First-principles data

## Mg2PtZn3 [R-3m], (01-12) surface, ending in half a plane of Zn over Mg
r2SCAN results
surface energy γ: 1.3 J m⁻²

## orthorhombic YFO (001) surface [Pnma], O-terminated, with 2 O and Y beneath
r²SCAN+U results
surface energy γ: 1.5 J m⁻²

## WMo2O6 (110) surface [P42/mnm], O-terminated, with 2 O beneath
r²SCAN+U results
surface energy γ: 1.4 J m⁻²

## Hf4NbC4 (101) surface [I4/m], Hf-terminated, with C, Hf and C beneath
r2SCAN results
surface energy γ: 2.6 J m⁻²

## kotoite-type manganese orthoborate (010) surface, O-terminated, with B, 2 O and 3 Mn beneath
r²SCAN+U results
surface energy γ: 1.1 J m⁻²

## NbMn2 [P63/mmc], (0001) surface, ending in half a plane of Mn over Nb
r2SCAN results
surface energy γ: 2.7 J m⁻²

## Ga2Se3 [I41md], (110) surface, ending in half a plane of Ga2Se2 over Se
r²SCAN+rVV10 results
surface energy γ: 0.5 J m⁻²

## Ta2Co (211) surface [I4/mcm], Co-terminated, with Ta beneath
r2SCAN results
surface energy γ: 2.8 J m⁻²

## yttrium oxide fluoride (100) surface [Pnma], O-terminated, with Y beneath
r2SCAN results
surface energy γ: 1.2 J m⁻²

## MgSe2O5 [Pbcn], (110) surface, ending in O over Mg
r2SCAN results
surface energy γ: 0.5 J m⁻²

## Ni3InN [Pm-3m], (110) surface, ending in half a plane of Ni over NiInN
r2SCAN results
surface energy γ: 1.6 J m⁻²

## Y2Pt2In (100) surface [P4/mbm], terminated by a half-occupied layer of In, with Pt beneath
r2SCAN results
surface energy γ: 1.3 J m⁻²

## MoSi2-type Zr2Cu (101) surface, terminated by a half-occupied layer of Cu, with Zr beneath
r2SCAN results
surface energy γ: 2.0 J m⁻²

## Ba2CaF6 (013) surface [Immm], F-terminated, with 2 F beneath
r2SCAN results
surface energy γ: 0.4 J m⁻²

## Nb4Co4Si7 (100) surface [I4/mmm], terminated by 2 Si, with Si beneath
r2SCAN results
surface energy γ: 2.3 J m⁻²

## Gd2W4O15 [P21/c], (011) surface, ending in O over 2 O
r2SCAN results
surface energy γ: 0.6 J m⁻²